- trigonal GeSnS2Se2 (space group P3m1): rev-vdW-DF2 formation energy -0.3 eV/atom
- Ga4B3P7 (space group Cm): GGA-PBE formation energy -0.3 eV/atom
- InAuNiSn (space group P3m1): MACE-MPA-0 (machine-learned potential) formation energy -0.2 eV/atom
- rhombohedral Ga4As3 (space group R-3m): GGA-PBEsol formation energy -0.1 eV/atom
- cubic SnGe (space group F-43m): LAK (remark: doubtful: it includes the strain energy of another functional's geometry) formation energy 0.1 eV/atom
- hexagonal CrFeCo2P2 (space group P-62m): GGA-PBEsol (remark: doubtful: it includes the strain energy of another functional's geometry) formation energy -0.6 eV/atom
- tetragonal Ti5CN4 (space group I4/m): GGA-PBEsol formation energy -1.8 eV/atom
- orthorhombic SrPbPBr (space group Pmm2): GGA-PBEsol formation energy -0.8 eV/atom
- monoclinic Sr2Ta2Ir4Ga (space group C2/m): GGA-PBE formation energy -0.5 eV/atom
- Bi2RuAlO6 (space group P4/mmm): r²SCAN (remark: doubtful: it includes the strain energy of another functional's geometry) formation energy -1.5 eV/atom
- monoclinic Mg3Zn5O8 (space group Pm): SevenNet-0 (machine-learned potential) formation energy -1.9 eV/atom
- hexagonal GdPt3B (space group P6/mmm): PBE+U formation energy -0.7 eV/atom
- cubic SrSnO3 (space group Pm-3m): PBEsol+D3(BJ) formation energy -2.4 eV/atom
- cubic ZrCoBi (space group F-43m): GGA-PBEsol formation energy -0.5 eV/atom
- hexagonal Nb2S3Se (space group P-6m2): optB88-vdW (remark: doubtful: it includes the strain energy of another functional's geometry) formation energy -1.3 eV/atom
- trigonal Hf2Zr4CP5 (space group P3m1): GGA-PBEsol formation energy -1.3 eV/atom
- monoclinic SnCdO2 (space group Cm), Cm order with 100% unlike pairs: PBE+D3(BJ) formation energy -1.1 eV/atom
- rhombohedral In4Al3P3As4 (space group R3m): GGA-PBEsol formation energy -0.3 eV/atom
- monoclinic Ag3CuPd2Sn2 (space group Pm): PET-OMat-S (machine-learned potential) formation energy -0.2 eV/atom
- orthorhombic MgInP2C2 (space group Pmm2): rSCAN (remark: doubtful: it includes the strain energy of another functional's geometry) formation energy 0.4 eV/atom
- rhombohedral HgZn4S3Se2 (space group R3m): MACE-MPA-0 (machine-learned potential) formation energy -0.6 eV/atom
- Zr3TiC4 (space group Pm-3m): GGA-PBEsol formation energy -0.9 eV/atom
- YVSe4 (space group P3m1): PBE+D3(BJ) (remark: doubtful) formation energy -0.8 eV/atom
- Al2CS (space group R3m): PET-MAD-S 1.6 (machine-learned potential) formation energy -0.6 eV/atom